compound & symmetry & functional & calculated smallest direct gap [eV] \\
\hline
LaBiAl2O6 & P-3m1 & r²SCAN & 2.901 \\